Task: estimate the r²SCAN result for Li6Ti4Te9 in P-3m1 (remark: the magnetic order is undecided).
Answer: net magnetization 0.21 μ_B/atom

Q: What does r²SCAN give for Ru₂AgGe in Amm2 (remark: the magnetic order is undecided)?
A: The net magnetization is 0.01 μ_B/atom.

Q: What does r²SCAN+U give for Li2FeF4 in Cmmm?
A: The net magnetization is 0.00 μ_B/atom.

Q: What does r²SCAN+rVV10 give for In₂HfGeTe₆ in P3?
A: The net magnetization is 0.00 μ_B/atom.

Q: What does r²SCAN give for Ga₂ZrO₅ in P4/mmm?
A: The net magnetization is 0.00 μ_B/atom.

Task: estimate the r²SCAN+U result for Sr₃MnAsF₅ in P4/nmm.
Answer: net magnetization 0.00 μ_B/atom

Task: estimate the r²SCAN result for InVMoF6 in Ima2 (remark: the magnetic order is undecided).
Answer: net magnetization 0.00 μ_B/atom

Task: estimate the r²SCAN+rVV10 result for Li₅AsO in C2/m.
Answer: net magnetization 0.00 μ_B/atom